Computed values

| crystal | space group | system | method | remark | result |
|---|---|---|---|---|---|
| fluorinated monoclinic HfO2(001) with 7.6 × 10¹⁴ bridging F atoms/cm² | - | C atom (bonded to 2 H, O and C) of intact adsorbed EtOH, θ = 0.95 nm⁻² | r2SCAN ΔSCF on r2SCAN+rVV10 geometries | its lab check passed, but had no case like this; one of several forms of this termination; the surface is metastable, as it has a lower form | binding energy Eb of the carbon 1s level with respect to the vacuum level of the surface without adsorbates (calibrated to one measured line) 292.39 eV |
| reaction CH3OH* → CH3* + OH* on Ir(111) precovered with 1.9 (MeCp) per nm² | - | supercell area of 1.61 nm² | harmonic transition-state theory on rev-vdW-DF2 | this method missed its lab check on clean surfaces' barriers | decadic logarithm of the forward rate coefficient in s⁻¹ at 200 °C -7.7; decadic logarithm of the forward rate coefficient in s⁻¹ at 300 °C -4.3; decadic logarithm of the forward rate coefficient in s⁻¹ at 400 °C -1.9; log10 of the backward rate constant in site⁻¹ s⁻¹ at 300 °C and unit coverages -6.6; log10(reaction probability per collision from the gas) at 300 °C, site blocking by the layer ignored -14.9 |
| (10-14) MgCl2 | - | ligand transfer Cl* + Sn(acac)2 → acac* + SnCl(acac), which hands acac to a top Mg atom (originally bonded to 5 Cl), 1.56 nm² supercell | rev-vdW-DF2//r2SCAN+rVV10 | r2SCAN+rVV10 missed its lab check on barriers; a lower path may exist; a more strongly bound state lies off this path | highest overall barrier between any state and a later state, with the desorption step counted 0.99 eV |
| cubic BAs | - | vanadium substituting for B, spin magnetic moments of 2 and 3 μB in charge states 0 and -1, respectively, metastable in charge state -1 | DD-r2SCAN | such values missed their lab check | E_rel (q = 0, from the q = -1 geometry) 0.24 eV; mean number of phonons emitted (Huang–Rhys factor) on relaxing in charge state 0 from the charge -1 geometry 16; effective vibrational quantum ħΩ at charge 0 along the generalized coordinate Q between charge states 0 and -1 15 meV; E_rel (q = -1, from the q = 0 geometry) 0.21 eV; mean number of phonons emitted (Huang–Rhys factor) on relaxing in charge state -1 from the charge 0 geometry 15; effective vibrational quantum ħΩ at charge -1 along the generalized coordinate Q between charge states 0 and -1 14 meV |
| gas-phase ligand exchange MoO2I2 + Al(N(CH3)2)3 → MoO2(N(CH3)2)I + Al(N(CH3)2)2I | - | - | transition-state theory with Eckart tunneling on PBE0-D3(BJ)//ωB97X-D3(BJ) | not checked against measurements; overstated, as the saddle lies below the reactants; the pair may be trapped as a complex | log₁₀ of the rate coefficient in cm³ molecule⁻¹ s⁻¹ at 100 °C in the high-pressure limit -11.0; log₁₀ of the rate coefficient in cm³ molecule⁻¹ s⁻¹ at 200 °C in the high-pressure limit -12.3; log₁₀ of the rate coefficient in cm³ molecule⁻¹ s⁻¹ at 300 °C in the high-pressure limit -13.1; log₁₀ of the rate coefficient in cm³ molecule⁻¹ s⁻¹ at 400 °C in the high-pressure limit -13.6 |
| reaction SiCl* → Cl* + Si* on Si-terminated tetragonal WSi2(112) precovered with 12.1 O per nm² | - | supercell area of 1.24 nm² | harmonic transition-state theory on r2SCAN+rVV10//rev-vdW-DF2 | the same calculation in rev-vdW-DF2 missed its lab check on clean surfaces' barriers; the surface itself rearranges; the layer rearranges into a higher form than its reference, and a lower one may exist; the barrier may be far too high, as the path may not begin at the reactant's lowest pose; the saddle has no imaginary mode on a rigid slab; may include a further rebuilding of the surface; the products may have a lower form, or attract | log10 of the backward rate constant in site⁻¹ s⁻¹ at 300 °C and unit coverages 2.1 |
| CO2 adsorbed on a free monolayer of WS2 | - | coverage 0.72 per nm², intact | RPBE-D3//r2SCAN+rVV10 | not checked against measurements | energy of adsorption, negative when adsorption is favorable -0.18 eV |
| a-Ga-Zn-O (cation ratio Ga:Zn = 1:2) | - | metal atom (of those within 4 Å) whose 1s level changes most at interstitial H (charge +1) | r2SCAN meta-GGA | such values missed their lab check; a learned potential made the glass; some sites include a lasting rearrangement of the glass | absolute ⁶⁷Zn C_Q (mean of 17 sites where that metal is Zn) 25.0 MHz; minimum magnitude of the ⁶⁷Zn quadrupolar coupling constant C_Q over 17 sites where that atom is Zn 7.7 MHz; maximum absolute nuclear quadrupole coupling constant C_Q of zinc-67 among 17 sites where that atom is zinc 50.1 MHz; 1σ variation over 17 Zn sites in the unsigned ⁶⁷Zn NMR quadrupolar coupling C_Q 9.9 MHz |
| Q³ α-cristobalite SiO2(101) surface (4.9 SiOH nm⁻²) | - | band of the Si-O stretch of OH bonded to Hf and Si (one mode per cell) at the reacting site before the step O-HfCl(OH)2* + H2O → O-Hf(OH)3* + HCl (earlier: HfCl4 binds at O-H and loses Cl as HCl, then H2O replaces the grafted group's Cl with OH, releasing HCl (twice)), 1.6 nm² surface cell | DFT (PBEsol) | such values missed their lab check in r2SCAN+rVV10 | harm. freq. 815 cm⁻¹ |
| zinc-blende GaP | - | defect pair of Mg substituting for Ga and a P vacancy, charge -1, spin 1/2, about Cs symmetry, nucleus: Ga with 3 P at 2.38 to 2.41 Å, with the most spin | HSE06 hybrid DFT | the isotropic part lacks core polarization | Fermi contact term for ⁶⁹Ga 1835 MHz; b(⁶⁹Ga) (axial hf term, A∥ = a + 2b) 72.6 MHz |
| PtAl2 | Fm-3m, no. 225 | Y substituting for Al, chemical potentials bounded by the elemental phases or spontaneous vacancy formation, competing compounds not considered | PBEsol on r2SCAN geometries | not checked against measurements; may not be converged with the cell's size | dissolution energy of Y from bulk Y (Pt-rich) -0.78 eV; dissolution energy of Y from bulk Y (Al-rich) 0.52 eV |
| single H₂O (molecular or dissociated into 2 OH) in a-InZnO (In:Zn = 2:1) | - | mean over sites next to voids, EF = E_CBM, referenced to gas-phase water | HISS | a learned potential made the glass; not checked against measurements, and a related check on crystals missed; without dispersion | ΔHf, charge 0, as a pair of hydroxyls -1.38 eV; ΔHf, charge 0, as an intact molecule -0.66 eV |
| clean amorphous Al2O3 | - | surface O atom (bonded to 2 Al; 3.7 Å below the adsorbate-free surface's top heavy atom) beside reacted MeOH (split into CH3O (on Al) and H (on O)), θ = 0.90 nm⁻² | HSE06 ΔSCF on r2SCAN+rVV10 geometries | one small patch, and a learned potential made the glass; other products may be lower | binding energy Eb of the oxygen 1s level with respect to the vacuum level of the surface without adsorbates (calibrated to one measured line) 535.47 eV; XPS chemical shift of O 1s from the substrate component -1.35 eV |
| the reactant complex of the gas-phase ligand exchange BH(CH3)2 + AlH3 → BH2CH3 + AlH2(CH3) | - | singlet | PW6B95-D3(BJ)//ωB97X-D3(BJ) | not checked against measurements | enthalpy relative to the separated reactants at 298 K -123.7 kJ/mol |
| a regular Al-O bond near the interface of Al2O3 on Ge(001) | - | 0.9 Å into the amorphous Al2O3 from interface 1, the upper (001) face of Ge against Al2O3, total charge 0, reaction: Al-O + H2O → Al-OH + H-O | HSE06 hybrid DFT | one path at one site in one model; an end point may not be fully relaxed; more than one step, with one saddle converged; not checked against measurements | apparent reaction barrier measured from the isolated neutral site and gaseous H2O 0.36 eV |
| Si(110):H (1 H per top Si) | - | etch step (*Si)(*SiH)Si(OH)2 + H2O(g) + NH3(g) → (*Si)Si(OH)3 + *SiH2 + NH3(g) (H2O breaking the Si-Si chain bond, with NH3 as the proton's relay; once the site has reacted with 1 H2O), cell area 1.25 nm² | HSE06-D3(BJ)//r2SCAN+rVV10 | r2SCAN+rVV10 missed its lab check on barriers; a higher saddle may lie on the way; other bonds change too; the saddle covers only a later part of the step | Ea from an intermediate 1.55 eV; ETS (relative to separated reactants) 0.47 eV |
| bare bixbyite In2O3(111) | - | C atom (bonded to H and 2 C) of intact adsorbed hexafluoroacetylacetone (enol), coverage 0.56 per nm² | PBEsol ΔSCF on r2SCAN+rVV10 geometries | its lab check passed, but had no case like this | binding energy Eb of the carbon 1s level with respect to the vacuum level of the surface without adsorbates (calibrated to one measured line) 289.43 eV |
| R3m InGaZnO4 with I substituted for 1.56% of the O atoms (7.7×10²⁰ cm⁻³) | - | crystal with Ga and Zn in separate layers, periodic array of neutral dopants, site beside 1 Ga and 3 Zn, at the undoped r2SCAN lattice, site symmetry 3m | r2SCAN meta-GGA | not checked against measurements | average I nearest-neighbor distance 2.582 angstrom; d_min(I–NN) 2.560 angstrom; maximum nearest-neighbor (NN) distance d_max of I 2.646 angstrom; displacement of the I atom from its ideal lattice site 0.36 angstrom; average first-shell distance around the replaced atom in the undoped lattice 1.988 angstrom |
| w-AlN | - | defect pair of Ge substituting for Al and a N vacancy, charge +1, spin 1/2, about Cs symmetry, nucleus: Al with 3 N at 1.86 to 1.87 Å, 3.14 Å from the atom with the most spin | PBEsol on HSE06 geometries | - | aluminum-27 nuclear quadrupole coupling eQV_zz/h 17.2 MHz; net spin within the atom's Voronoi cell 0.114 electrons |
| Rh(100) with adsorbed PH3 | - | - | detailed balance with unit sticking on optB88-vdW//rev-vdW-DF2 | the same calculation in rev-vdW-DF2 missed its lab check on binding energies | common logarithm of the desorption rate coefficient k_des in s⁻¹ at 200 °C -2.4; common logarithm of the desorption rate coefficient k_des in s⁻¹ at 300 °C 0.7; common logarithm of the desorption rate coefficient k_des in s⁻¹ at 400 °C 2.7 |
| hydroxylated wurtzite ZnO(0001), with 5.6 bridging OH per nm² | - | surface O atom (bonded to H and 2 Zn; accepting an H bond from O; 0.2 Å above the adsorbate-free surface's top heavy atom) beside the adsorbed product of the step O-H* + InMe2(dmp) → O-InMe(dmp)* + CH4 (dmp = 3-dimethylaminopropyl), coverage 0.92 per nm² | r2SCAN on r2SCAN+rVV10 geometries | the slab has an unscreened polarization field; the product may have lower forms | ground-state Bader charge of O -1.29 e; O Bader charge (core-hole state, incl. hole charge) -0.81 e |
| titanium replacing ruthenium at a Σ5 (210)[001] symmetrical tilt boundary in CsCl-structured RuAl | - | 0.84 at/nm² of solute | LAK + Landauer transport | the same calculation in r2SCAN missed its lab check on pure metals' clean boundaries; may not be converged | solute-induced increase in specific grain boundary resistance 0.38 fΩ m²; specific resistance 2.32 fΩ m²; mean probability of electron backscattering at the interface 75.5 %; Landauer–Büttiker conductance per unit area 0.3249 ×10¹⁵ S/m² |
| Cu | Fm-3m, no. 225 | ordered alloy with Ag substituting for 1 of 16 Cu atoms, neutral Cu15Ag cell of space group Im-3m, uniaxial tension along [110], other stress components relaxed | r2SCAN meta-GGA | - | transverse strain along [001] at 8.8% tensile strain -8.5 %; transverse strain along [001] at 10% tensile strain -10.2 % |
| •Ga≡N3 defect near the interface of SiO2 on polar-face Al0.25Ga0.75N | - | 0.6 Å into the Al0.25Ga0.75N from interface 1, the metal face, (0001), of Al0.25Ga0.75N against SiO2, total charge 0, reaction: Ga• + H2O → Ga-OH + H | r2SCAN+rVV10 | one path at one site in one model; the released atom ends up bonded, not free; the products have a lower arrangement; not checked against measurements | reaction energy, ΔE 1.56 eV |